Simulation summary

Formula  Space group  System  Functional  Remark  Result
α-Al2O3  R-3c, rhombohedral  v_{Al}–C_{Al} pair, charge +1, spin 3/2, about C1 symmetry, nucleus: Al with 6 O at 1.83 to 1.98 Å, 1.87 Å from the atom with the most spin  DD-PBE0 on HSE06 geometries  a state with opposed spins is lower; the ground state is unsure  quadrupole coupling eQVzz/h of ²⁷Al -2.96 MHz; net spin on the atom (in its Voronoi cell) -0.008 electrons
wurtzite AlN  -  C_{Al} defect, charge +2, spin 1/2, about Cs symmetry, nucleus: Al with 4 N at 1.86 to 1.88 Å, 1.88 Å from the atom with the most spin, mean of 2 alike  DFT-HSE06  -  quadrupole coupling eQVzz/h of ²⁷Al -3.68 MHz; field-gradient asymmetry η 0.65; net spin on the atom (in its Voronoi cell) 0.001 electrons; net s spin on the atom (in its PAW sphere) -0.003 electrons; net p spin on the atom (in its PAW sphere) -0.005 electrons; net d spin on the atom (in its PAW sphere) 0.005 electrons
diamond cubic Si  -  Cr_{i}–Al_{Si} pair, charge 0, spin 5/2, about C3v symmetry, nucleus: Al with 4 Si at 2.36 to 2.49 Å and 1 Cr at 2.51 Å, part of the defect, 2.51 Å from the atom with the most spin  DD-PBE0 on HSE06 geometries  -  quadrupole coupling eQVzz/h of ²⁷Al -12.0 MHz; net spin on the atom (in its Voronoi cell) 0.093 electrons